DFT results

aqueous conversion of [NbOF2(OH)2(H2O)]⁻ (distorted octahedral, singlet) to [NbOF2(OH)2]⁻ (square pyramidal, singlet), water in the balanced reaction taken as liquid by PBE0-D3(BJ)/SMD//B3LYP-D4 with no outer waters (remark: not checked against measurements) → standard Gibbs energy change at 25 °C -4.2 kJ/mol
aqueous conversion of [In(C4H4O6)(OH)(H2O)2] (distorted octahedral, singlet, ligand bound by 1 alcohol OH and 2 carboxyl O, protonated at alcohol O and coordinated alcohol O) to [In(C4H4O6)(OH)(H2O)3] (octahedral, singlet, ligand bound by 1 alcohol OH and 1 carboxyl O, protonated at alcohol O and coordinated alcohol O), balanced by liquid water; ligand, in any protonation state: L-tartrate by PBE0-D3(BJ)/SMD//B3LYP-D4 with no outer waters (remark: not checked against measurements) → standard Gibbs energy change at 25 °C 7.7 kJ/mol
the aqueous conversion of [Ni(C4H4O4)(H2O)5] (octahedral, triplet, ligand bound by 1 carboxyl O) to [Ni(C4H4O4)(H2O)4] (octahedral, triplet, ligand bound by 2 carboxyl O), balanced by liquid water; ligand, in any protonation state: succinate by ωB97M-V/SMD//B3LYP-D4 with no outer waters (remark: not checked against measurements) → standard Gibbs energy change at 25 °C 7.4 kJ/mol
the aqueous conversion of [Zr(OH)4(H2O)2] (distorted octahedral, singlet) to [Zr(OH)4(H2O)] (trigonal bipyramidal, singlet), balanced by liquid water by LC-ωPBE-D3(BJ)/SMD//B3LYP-D4 with no outer waters (remark: not checked against measurements) → standard Gibbs energy change at 25 °C 3.1 kJ/mol
aqueous conversion of [MoO(H2O)5]²⁺ (distorted octahedral, singlet) to [Mo(OH)2(H2O)4]²⁺ (octahedral, triplet), water in the balanced reaction taken as liquid by ωB97M-V/SMD//B3LYP-D4 with no outer waters (remark: not checked against measurements) → standard Gibbs energy change at 25 °C 27.3 kJ/mol
aqueous conversion of [Hg(NH2OH)(H2O)5]²⁺ (distorted octahedral, singlet, ligand bound by 1 amine N, protonated at O on N) to [Hg(NH2OH)(H2O)3]²⁺ (tetrahedral, singlet, ligand bound by 1 amine N, protonated at O on N), balanced by liquid water; ligand, in any protonation state: hydroxylamine by LC-ωPBE-D3(BJ)/SMD//B3LYP-D4 with no outer waters (remark: not checked against measurements) → standard Gibbs energy change at 25 °C -2.1 kJ/mol
aqueous conversion of [In(C6H12NO4)(H2O)3]²⁺ (capped octahedral, singlet, ligand bound by 2 alcohol OH, 1 amine N and 1 carboxyl O, protonated at coordinated alcohol O ×2) to [In(C6H12NO4)(H2O)4]²⁺ (capped trigonal prismatic, singlet, ligand bound by 1 alcohol OH, 1 amine N and 1 carboxyl O, protonated at alcohol O and coordinated alcohol O), balanced by liquid water; ligand, in any protonation state: bicinate by PBE0-D3(BJ)/SMD//B3LYP-D4 with no outer waters (remark: not checked against measurements) → standard Gibbs energy change at 25 °C 33.1 kJ/mol
the aqueous conversion of [Y(OH)3(H2O)4] (capped octahedral, singlet) to [Y(OH)3(H2O)2] (trigonal bipyramidal, singlet), balanced by liquid water by PBE0-D3(BJ)/SMD//B3LYP-D4 with no outer waters (remark: not checked against measurements) → standard Gibbs energy change at 25 °C -11.6 kJ/mol
aqueous conversion of [Al(C6H4O2)(OH)(H2O)3] (octahedral, singlet, ligand bound by 2 phenolic O) to [Al(C6H4O2)(OH)(H2O)2] (trigonal bipyramidal, singlet, ligand bound by 2 phenolic O), balanced by liquid water; ligand, in any protonation state: catecholate by LC-ωPBE-D3(BJ)/SMD//B3LYP-D4 with no outer waters (remark: not checked against measurements) → standard Gibbs energy change at 25 °C -5.0 kJ/mol
the aqueous conversion of [TiOCl3(H2O)2]⁻ (distorted octahedral, singlet) to [TiOCl3(H2O)]⁻ (square pyramidal, singlet), balanced by liquid water by r2SCAN-D4/SMD//B3LYP-D4 with no outer waters (remark: not checked against measurements) → standard Gibbs energy change at 25 °C -3.4 kJ/mol
aqueous conversion of [Ti(SO3)(OH)2(H2O)2] (distorted octahedral, singlet, ligand bound by 2 O) to [Ti(SO3)(OH)2(H2O)] (trigonal bipyramidal, singlet, ligand bound by 2 O), balanced by liquid water; ligand, in any protonation state: sulfite by LC-ωPBE-D3(BJ)/SMD//B3LYP-D4 with no outer waters (remark: not checked against measurements) → standard Gibbs energy change at 25 °C 6.0 kJ/mol
the aqueous conversion of [Zn(C6H4O2)(OH)(H2O)]⁻ (tetrahedral, singlet, ligand bound by 2 phenolic O) to [Zn(C6H4O2)(OH)(H2O)3]⁻ (octahedral, singlet, ligand bound by 2 phenolic O), balanced by liquid water; ligand, in any protonation state: catecholate by ωB97M-V/SMD//B3LYP-D4 with 12 explicit outer waters and a learned potential's vibrations (remark: not checked against measurements; unsure by about 10 kJ/mol) → standard Gibbs energy change at 25 °C 14.0 kJ/mol
aqueous conversion of [CuBr(H2O)3] (distorted tetrahedral, singlet) to [CuBr(H2O)2] (T-shaped, singlet), water in the balanced reaction taken as liquid by ωB97M-V/SMD//B3LYP-D4 with no outer waters (remark: not checked against measurements) → standard Gibbs energy change at 25 °C -11.1 kJ/mol
aqueous conversion of [Fe(C6H4O2)(OH)(H2O)3] (distorted octahedral, sextet, ligand bound by 2 phenolic O) to [Fe(C6H4O2)(OH)(H2O)2] (trigonal bipyramidal, sextet, ligand bound by 2 phenolic O), balanced by liquid water; ligand, in any protonation state: catecholate by ωB97M-V/SMD//B3LYP-D4 with no outer waters (remark: not checked against measurements) → standard Gibbs energy change at 25 °C 0.3 kJ/mol
aqueous conversion of [LaF3(OH)(H2O)3]⁻ (distorted capped trigonal prismatic, singlet) to [LaF3(OH)(H2O)]⁻ (trigonal bipyramidal, singlet), water in the balanced reaction taken as liquid by LC-ωPBE-D3(BJ)/SMD//B3LYP-D4 with no outer waters (remark: not checked against measurements) → standard Gibbs energy change at 25 °C -22.4 kJ/mol
aqueous conversion of [Zn(H3SiO4)(OH)(H2O)4] (octahedral, singlet, ligand bound by 1 O, protonated at O ×3) to [Zn(H3SiO4)(OH)(H2O)2] (tetrahedral, singlet, ligand bound by 1 O, protonated at O ×3), balanced by liquid water; ligand, in any protonation state: silicate by PBE0-D3(BJ)/SMD//B3LYP-D4 with no outer waters (remark: not checked against measurements) → standard Gibbs energy change at 25 °C -16.3 kJ/mol
aqueous conversion of [As(HPO4)(OH)4]⁻ (trigonal bipyramidal, singlet, ligand bound by 1 phosphoryl O, protonated at phosphoryl O) to [AsO(H2PO4)(OH)3]⁻ (trigonal bipyramidal, singlet, ligand bound by 1 phosphoryl O, protonated at phosphoryl O ×2), balanced by liquid water; ligand, in any protonation state: phosphate by ωB97M-V/SMD//B3LYP-D4 with no outer waters (remark: not checked against measurements) → standard Gibbs energy change at 25 °C 9.5 kJ/mol
the aqueous conversion of [NbOCl(OH)4]²⁻ (distorted octahedral, singlet) to [NbO2Cl(OH)2]²⁻ (trigonal bipyramidal, singlet), balanced by liquid water by PBE0-D3(BJ)/SMD//B3LYP-D4 with no outer waters (remark: not checked against measurements) → standard Gibbs energy change at 25 °C 3.6 kJ/mol
aqueous conversion of [Al(C2H5O7P2)(OH)(H2O)3]⁻ (octahedral, singlet, ligand bound by 2 phosphoryl O, protonated at alcohol O and phosphoryl O) to [Al(C2H6O7P2)(OH)2(H2O)2]⁻ (octahedral, singlet, ligand bound by 2 phosphoryl O, protonated at alcohol O and phosphoryl O ×2), balanced by liquid water; ligand, in any protonation state: 1-hydroxyethane-1,1-diphosphonate by r2SCAN-D4/SMD//B3LYP-D4 with no outer waters (remark: not checked against measurements) → standard Gibbs energy change at 25 °C 0.4 kJ/mol
aqueous conversion of [Ru(C4H5O6)(H2O)4]²⁺ (octahedral, doublet, ligand bound by 1 alcohol O and 1 carboxyl O, protonated at alcohol O and carboxyl O ×2) to [Ru(C4H5O6)(H2O)4]²⁺ (octahedral, doublet, ligand bound by 1 alcohol OH and 1 carboxyl O, protonated at alcohol O, carboxyl O and coordinated alcohol O), ligand, in any protonation state: L-tartrate by ωB97M-V/SMD//B3LYP-D4 with no outer waters (remark: not checked against measurements) → standard Gibbs energy change at 25 °C 7.9 kJ/mol
aqueous conversion of [Ru(C2H3O2)(H2O)5]⁺ (octahedral, singlet, ligand bound by 1 carboxyl O) to [Ru(C2H3O2)(H2O)4]⁺ (octahedral, singlet, ligand bound by 2 carboxyl O), balanced by liquid water; ligand, in any protonation state: acetate by ωB97M-V/SMD//B3LYP-D4 with no outer waters (remark: not checked against measurements) → standard Gibbs energy change at 25 °C 11.4 kJ/mol
aqueous conversion of [Cd(HO2)2(H2O)4] (octahedral, singlet, ligand bound by 2 O, protonated at O ×2) to [Cd(HO2)2(H2O)3] (square pyramidal, singlet, ligand bound by 2 O, protonated at O ×2), balanced by liquid water; ligand, in any protonation state: peroxide by r2SCAN-D4/SMD//B3LYP-D4 with no outer waters (remark: not checked against measurements) → standard Gibbs energy change at 25 °C -3.0 kJ/mol
aqueous conversion of [Co(H2O)6]²⁺ (octahedral, quartet) to [Co(H2O)5]²⁺ (trigonal bipyramidal, quartet), water in the balanced reaction taken as liquid by PBE0-D3(BJ)/SMD//B3LYP-D4 with no outer waters (remark: not checked against measurements) → standard Gibbs energy change at 25 °C 23.6 kJ/mol
aqueous conversion of [Ta(SO4)2(OH)(H2O)3] (dodecahedral, singlet, ligand bound by 4 sulfuryl O) to [Ta(SO4)2(OH)(H2O)4] (pentagonal bipyramidal, singlet, ligand bound by 2 sulfuryl O), balanced by liquid water; ligand, in any protonation state: sulfate by ωB97M-V/SMD//B3LYP-D4 with no outer waters (remark: not checked against measurements) → standard Gibbs energy change at 25 °C 14.2 kJ/mol